## Ta diffusion along the Σ11 [1-10] symmetric tilt boundary with a (113) boundary plane in fcc Rh
RPBE results
remark: the same calculation in r2SCAN missed its lab check
solute segregation energy from the preferred site in bulk rhodium (negative for binding): -0.01 eV

## diffusion of Hf along the Rh(111)–α-quartz SiO2(0001) coincidence boundary, SiO2 being O-terminated, near-coincidence 13:4 cell, rotated through 13.9°, SiO2 layer under -1.5% and -1.5% in-plane strain
RPBE results
remark: the same calculation in r2SCAN missed its lab check; an idealized interface; metastable, as the host can rebuild around the defect
solute segregation energy from the preferred site in bulk rhodium (negative for binding): -2.40 eV